Calculations on Au at the Te position in α-TeO$_{2}$ with HSE yield a nearest-neighbour distance dNN of Au (neighbour: O), charge -3 of 2.03 Å, a gold displacement from the lattice site in the -3 charge state of 0.95 Å, a nearest-neighbour distance dNN of Au (neighbour: O), charge -5 of 2.11 Å and a gold displacement from the lattice site in the -5 charge state of 0.88 Å.
Calculations on a gold atom occupying a scandium lattice site (Au_{Sc}) in bixbyite Sc2O3 (24d Wyckoff site with 6 oxygen neighbors, average site–O distance 2.12 Å) with DD-RSH-CAM yield a nearest-neighbour distance dNN of Au (neighbour: O), charge +2 of 2.00 Å, a gold displacement from the lattice site in the +2 charge state of 0.07 Å, a nearest-neighbour distance dNN of Au (neighbour: O), charge +1 of 1.97 Å, a gold displacement from the lattice site in the +1 charge state of 0.08 Å, a nearest-neighbour distance dNN of Au (neighbour: O), charge 0 of 1.96 Å and a gold displacement from the lattice site in the 0 charge state of 0.21 Å.